{"compound": "tetragonal (P42/nmc) HfO2 with Y on 6.25% of the cation sites, compensating vacancies on 1.56% of the O sites and uncompensated vacancies on 3.12% of the O sites", "system": "stress-free, one quasi-random Hf30Y2O61 cell", "method": "r2SCAN+rVV10", "effective coordination number of Y": 7.7, "mean bond length of Y [Å]": 2.316, "effective coordination number of Hf": 6.5, "mean bond length of Hf [Å]": 2.138, "effective coordination number of O": 3.4, "mean bond length of O [Å]": 2.146}
{"compound": "hexagonal GaN", "system": "H in an interstitial position adjacent to a substitutional Sc impurity at the Ga site, charge +1, Cs symmetry, local vibrational mode: the highest of 5, mainly a stretch of N-H", "method": "RPBE at r2SCAN's lattice", "harmonic wavenumber [cm-1]": 3261}
{"compound": "single gas-phase pair of neutral Rb and Tl atoms", "system": "lowest state found, referenced to the free atoms", "method": "scalar-relativistic r2SCAN", "remark": "not checked against measurements; lacks spin-orbit coupling, which matters here", "interaction energy (3 Å apart) [eV]": -0.250}
{"compound": "bare TiSi₂(001) in the C54 phase", "system": "reaction RuCpEt(CO)2 → Ru(C5H5)Et(CO)* + CO* (RuCpEt(CO)2 = dicarbonyl(cyclopentadienyl)(ethyl)ruthenium), slab cell with a surface area of 1.57 nm²", "method": "RPBE//r2SCAN+rVV10", "remark": "r2SCAN+rVV10 missed its lab check on barriers; a higher saddle may lie on the way; other bonds change too; the slab has a lower form", "transition-state energy (relative to the separated reactants) [eV]": 0.18}
{"compound": "(Sc, Ta) co-doped monoclinic ZrO₂ (P21/c) with 6.25% Sc and 6.25% Ta on the cation sites", "system": "unstressed, disorder represented by a single Zr₂₈Sc₂Ta₂O₆₄ quasirandom cell", "method": "LDA", "remark": "not checked against measurements", "shortest edge of the pseudocubic cell [Å]": 5.069, "middle edge of the pseudocubic cell [Å]": 5.165, "longest edge of the pseudocubic cell [Å]": 5.226}
{"compound": "B_i (intralayer) in free-standing monolayer 2H-WS₂", "method": "r2SCAN+rVV10", "remark": "the same atoms are lower as another defect; such values missed their lab check", "transition level above valence band (+1/0) [eV]": 1.06, "transition level below conduction band (+1/0) [eV]": 0.91, "transition level relative to the vacuum level (+1/0) [eV]": -4.89, "transition level above valence band (0/-1) [eV]": 1.53, "transition level below conduction band (0/-1) [eV]": 0.44, "transition level relative to the vacuum level (0/-1) [eV]": -4.42}
{"compound": "tetragonal (P42/nmc) HfO₂:Ga with Ga at a cation-site fraction of 18.8% and compensating V_O at an O-site fraction of 4.69%", "system": "unstressed, disorder represented by a single Hf₂₆Ga₆O₆₁ quasirandom cell", "method": "LDA", "remark": "the same calculation in r2SCAN+rVV10 missed its lab check; the tetragonal cell is distorted, and is tetragonal only on average", "mean static permittivity (at fixed strain)": 23.1, "lowest principal static permittivity (at fixed strain)": 18.6, "middle principal static permittivity (at fixed strain)": 23.6, "highest principal static permittivity (at fixed strain)": 27.1}
{"compound": "bare AlN(10-10)", "system": "C atom (bonded to 3 H and N; one of 4 alike) of intact adsorbed SiMe2(NMe2)2, coverage 1.08 per nm²", "method": "r2SCAN ΔSCF on r2SCAN+rVV10 geometries", "remark": "not checked against measurements; at best metastable, as a reacted form is lower", "core-level C 1s binding-energy shift (relative to C bonded to 3 H and N in gaseous SiMe2(NMe2)2) [eV]": 0.49, "initial-state part of the C 1s shift (relative to C bonded to 3 H and N in gaseous SiMe2(NMe2)2) [eV]": 1.78, "final-state (screening) part of the C 1s shift (relative to C bonded to 3 H and N in gaseous SiMe2(NMe2)2) [eV]": -1.29}
{"compound": "Si(110), with one H on each top Si atom", "system": "PCl3 adsorbed, 1.25 nm² cell, gas at 10 Pa", "method": "transition-state theory on rev-vdW-DF2//r2SCAN+rVV10", "remark": "not checked against measurements", "log10 of the equilibrium fractional coverage by the intact molecule, ignoring reactions (250 °C)": -9.7}
{"compound": "methylated amorphous SiO2 (a model of SiOCH), with 2.8 Si-CH3 and 1.4 OH per nm²", "system": "reaction O-H* + SiH3Me → O-SiH2Me* + H2 (SiH3Me = methylsilane), 1.45 nm² cell", "method": "optB88-vdW//r2SCAN+rVV10", "remark": "not checked against measurements; one patch of a glass that a learned potential made; the slab may have a lower form", "reaction energy (from the separated reactants to the adsorbed products) [eV]": -1.34, "reaction energy (from the separated reactants to the separated products) [eV]": -1.27, "desorption energy of the gaseous product [eV]": 0.07}
{"compound": "amorphous InGaZnO4 of low density (5.24 g/cm³)", "system": "O atom (bonded to 2 Ga and 1 Zn; 3.05 Å from the defect) at an O vacancy holding one H (charge +1; as H on metal; the missing O was bonded to 2 In and 2 Zn; nearest metals Zn at 1.7 Å, In at 2.3 Å, Zn at 2.4 Å, In at 2.8 Å and Zn at 4.3 Å)", "method": "r2SCAN", "remark": "not checked against measurements; a learned potential made the glass; includes a lasting rearrangement of the glass; without the cell's charged background, about 0.2 eV higher per unit of positive charge; with the core hole its sign may differ", "initial-state O 1s binding-energy shift (relative to its element's mean in the defect-free film) [eV]": 0.12, "initial-state O 1s binding-energy shift (relative to the same atom without the defect) [eV]": -0.10}
{"compound": "gaseous PtF6", "method": "PBE0-D3(BJ)", "remark": "spin-orbit coupling is treated only roughly", "dipole moment [D]": 0.00, "HOMO energy [eV]": -11.02, "calculated HOMO-LUMO gap [eV]": 2.51, "zero-point energy [kJ/mol]": 38.2, "standard entropy at 298 K [J/(mol K)]": 347, "harmonic wavenumber of the strongest infrared band [cm-1]": 714}
{"compound": "bare Mo(110)", "system": "reaction MoO2(acac)2 → C10H13MoO6* + H* (by C-H scission; MoO2(acac)2 = bis(acetylacetonato)dioxomolybdenum) at a full inhibitor layer of (dimethylamino)trimethylsilane (bound by SiMe3(NMe2) → SiC5H14N* + ½ H2; 2.0 per nm²), 1.54 nm² cell, gas at 10 Pa", "method": "transition-state theory on rev-vdW-DF2//r2SCAN+rVV10", "remark": "not checked against measurements; a higher saddle may lie on the way; an unconfirmed saddle; the inhibitors move aside, over an unknown barrier; with estimated vibrations", "log10 of the net rate per site in s⁻¹, ignoring competing reactions (150 °C)": 4.2, "log10 of the net rate per site in s⁻¹, ignoring competing reactions (250 °C)": 4.1, "log10 of the net rate per site in s⁻¹, ignoring competing reactions (350 °C)": 4.1}
{"compound": "restructured bare (001) surface of monoclinic HfO₂ following uptake of 0.9 HF per nm²", "system": "reaction HF(g) → HF(surface, split or whole), A = 1.05 nm² per surface cell", "method": "r2SCAN+rVV10", "remark": "not checked against measurements", "mean reaction energy (from zero up to this coverage) [eV]": -2.89}
{"compound": "trigonal V₂N", "space_group": "No. 162", "system": "substitutional W impurity at the vanadium site, chemical potentials bounded by the elemental phases or spontaneous vacancy formation, competing compounds not considered", "method": "RPBE on r2SCAN geometries", "remark": "not checked against measurements", "solution energy (V-rich, W from bulk W) [eV]": 1.26, "solution energy (N-rich, W from bulk W) [eV]": -0.01}
{"compound": "the reaction AlF2I* → AlFI* + F* on Al-terminated Al3Ta(110)", "method": "harmonic transition-state theory on rev-vdW-DF2", "remark": "this method missed its lab check on barriers", "log10 of the forward rate constant in s⁻¹ (200 °C)": 5.2, "log10 of the forward rate constant in s⁻¹ (300 °C)": 6.6, "log10 of the forward rate constant in s⁻¹ (400 °C)": 7.5, "log10 of the backward rate constant in s⁻¹ (300 °C, per site at unit coverages)": 12.8, "log10 of the reaction probability per collision from the gas (300 °C)": 0.0}
{"compound": "gaseous TiHF2", "system": "name: difluorohydridotitanium", "method": "binary-encounter-Bethe (BEB) theory on Hartree-Fock orbitals with an ωB97M-V threshold", "remark": "not checked against measurements; Hartree-Fock's electronic state may differ from DFT's", "electron-impact ionization rate coefficient (Maxwellian electrons, kT = 2 eV) [m³/s]": 1.1e-16, "electron-impact ionization rate coefficient (Maxwellian electrons, kT = 3 eV) [m³/s]": 8.5e-16, "electron-impact ionization rate coefficient (Maxwellian electrons, kT = 5 eV) [m³/s]": 5.6e-15, "electron-impact ionization rate coefficient (Maxwellian electrons, kT = 10 eV) [m³/s]": 3.1e-14}
{"compound": "bare Ru(0001) versus hydroxylated monoclinic ZrO₂(1̄11), with 4.5 bridging OH per nm²", "system": "initial uptake of bis(ethylcyclopentadienyl)ruthenium with no inhibitor, P_prec = 10 Pa", "method": "transition-state theory on rev-vdW-DF2//r2SCAN+rVV10 (no better than guessing on published processes)", "remark": "this method missed its lab check on sticking probabilities; first steps on ideal surfaces, not a film's selectivity; this approach missed its lab check on selectivity; uptake on Ru(0001) may be too high; uptake on ZrO2 may be too high", "log10 of the uptake rate on Ru(0001) over that on ZrO2 (150 °C)": 16.9, "log10 of the uptake rate on Ru(0001) over that on ZrO2 (250 °C)": 14.8, "log10 of the uptake rate on Ru(0001) over that on ZrO2 (350 °C)": 13.3}
{"compound": "reaction Co(EtCp)2(g) + Al(C2H5)3(g) → CoAl(s) + 2 cyclo[C(CHCH3)CHCHCHCH](g) + 2 C2H4(g) + C2H6(g) + 3/2 H2(g)", "method": "ωB97M-V with measured sublimation enthalpies and rev-vdW-DF2's formation energy of the solid", "remark": "this method missed its lab check", "reaction enthalpy at 298 K [eV]": 1.46}
{"compound": "cleavage of the Zr–O bond by HBr in water for the Zr(OH)₃-OZr(OH)₃ cluster model of ZrO₂", "system": "with 3 extra waters treated explicitly, 1 mol L⁻¹ preassembled etchant, metal first coordinates the incoming group", "method": "r2SCAN-D4/SMD//B3LYP-D4", "remark": "this method missed its lab check; includes the metal's uptake of water; the metal may hold too few waters; forms with a further bridge, which can be much lower, were left out", "Gibbs energy of the reactant complex relative to the separated reactants (25 °C) [kJ/mol]": -88.1, "Gibbs energy of the first transition state relative to the separated reactants (Zr-Br forms, 25 °C) [kJ/mol]": -61.6, "Gibbs energy of the intermediate relative to the separated reactants (with the bond whole and a new group other than water on the metal, 25 °C) [kJ/mol]": -100.1, "Gibbs energy of the second transition state relative to the separated reactants (Zr-O breaks, 25 °C) [kJ/mol]": -54.9, "Gibbs energy of the product complex relative to the separated reactants (25 °C) [kJ/mol]": -64.0}
{"compound": "the reaction Sc(C2H4)Cl2* → ScCl2* + C2H4* on Al/Sc-terminated Al3Sc(111)", "method": "r2SCAN+rVV10//rev-vdW-DF2", "remark": "this method puts whole depositions too far uphill", "reaction energy (each species adsorbed separately) [eV]": -0.18}
{"compound": "MoBr* on Si-terminated Mo₃Si(110)", "method": "r2SCAN+rVV10//rev-vdW-DF2", "remark": "the same calculation in rev-vdW-DF2 missed its lab check", "formation energy (against Mo(s), HBr(g) and H2(g)) [eV]": -0.95}
{"compound": "the gas-phase dissociative electron attachment e⁻ + PtMe → Pt + CH3⁻", "method": "PBE0-D3(BJ)//ωB97X-D3(BJ)", "remark": "not checked against measurements; a ground state's spin is unsure", "thermochemical threshold energy at 0 K [eV]": 3.04}
{"compound": "gas-phase reaction SiCl(CH3)3 + SiH(OSiH3)3 → SiH(CH3)3 + SiCl(OSiH3)3", "system": "second reactant: a molecular model of a hydride; surface modeled: silica", "method": "transition-state theory with Eckart tunneling on PBE0-D3(BJ)//ωB97X-D3(BJ)", "remark": "not checked against measurements", "log10 of the rate constant in cm³ molecule⁻¹ s⁻¹ (100 °C, high-pressure limit)": -38.8, "log10 of the rate constant in cm³ molecule⁻¹ s⁻¹ (200 °C, high-pressure limit)": -34.0, "log10 of the rate constant in cm³ molecule⁻¹ s⁻¹ (300 °C, high-pressure limit)": -30.8, "log10 of the rate constant in cm³ molecule⁻¹ s⁻¹ (400 °C, high-pressure limit)": -28.5}
{"compound": "Y,Ta-codoped polar orthorhombic Hf₀.₅Zr₀.₅O₂ (Pca2₁) with 6.25% Y and 6.25% Ta on the cation sites", "system": "all stresses relaxed to zero, one SQS model Hf₁₄Zr₁₄Y₂Ta₂O₆₄, homogeneous (not domain-wall) switching with polar and spacer layers swapped", "method": "HSE06 on r2SCAN+rVV10 geometries", "remark": "not checked against measurements; may be too low, as this method's own top may lie elsewhere; another path to the same state is lower", "switching barrier [meV per formula unit]": 38.3}
{"compound": "single gas-phase pair of neutral H and Sr atoms", "system": "lowest state found, referenced to the free atoms", "method": "scalar-relativistic MP2", "remark": "not checked against measurements", "interaction energy (0.25 Å apart) [eV]": 502.2, "interaction energy (0.3 Å apart) [eV]": 344.2, "interaction energy (0.35 Å apart) [eV]": 249.2, "interaction energy (0.4 Å apart) [eV]": 186.4, "interaction energy (0.45 Å apart) [eV]": 141.9, "interaction energy (0.5 Å apart) [eV]": 109.1}
{"compound": "free-standing slab model of the anatase (I41/amd) TiO₂ (101) surface containing 4 cation layers", "system": "clean surface", "method": "r2SCAN+rVV10", "remark": "not checked against measurements", "surface stress along the cell's 3.77 Å edge (positive if tensile) [N/m]": 2.22, "surface stress perpendicular to the cell's 3.77 Å edge (positive if tensile) [N/m]": 0.43, "magnitude of the shear surface stress along the cell's 3.77 Å edge [N/m]": 0.01}
{"compound": "one Cu atom on free-standing graphene with a six-atom hole (one ring) whose 6 rim atoms each carry one H", "system": "where it lands", "method": "r2SCAN+rVV10", "remark": "this method missed its lab check", "distance from the sheet's mid-plane [Å]": 1.95}
{"compound": "orthorhombic Si₂ON₂", "space_group": "No. 36", "system": "substitutional Pt impurity at the Si site", "method": "G₀W₀@r2SCAN + r2SCAN relaxation energies", "remark": "spin-orbit coupling matters here, and is left out; less sure for a partly filled d or f shell; an unsure finite-size correction; the host's gap may be too narrow; not converged with the cell's size; not checked against measurements", "transition level above valence band (-2/-3) [eV]": 5.02, "transition level above valence band (-3/-4) [eV]": 6.30}
{"compound": "hexagonal V₂AlC", "space_group": "No. 194", "system": "substitutional Co impurity at the vanadium site", "method": "RPBE on r2SCAN geometries", "magnetic moment of Co [μB]": 0.0}
{"compound": "shorted MIM structure with nickel-terminated NiAl(001) plates and a (001)-oriented P4mm BaTiO₃ insulator", "system": "17 cation-containing layers, TiO₂ facing the electrodes, NiAl of CsCl type strained into registry with the film, atomically abrupt, monodomain", "method": "PBEsol on r2SCAN+rVV10 geometries", "remark": "the same calculation in r2SCAN+rVV10 missed its lab check; carriers spilled into the film in r2SCAN+rVV10, so barriers and fields reflect a pinned band edge, not the interface; includes any change in the interface's bonding", "change in the electron barrier on polarization switching (pointing away from the electrode minus toward it) [eV]": 0.31}
{"compound": "oxygen vacancy with added hydrogen and fluorine near the interface between amorphous SiO₂ and amorphous InGaZnO₄ (model 2)", "system": "2.3 Å from interface 1 on the amorphous InGaZnO₄ side", "method": "HISS", "remark": "one site in one model; shallow levels aren't counted", "stable charge across the gap of amorphous InGaZnO4 [e]": 2}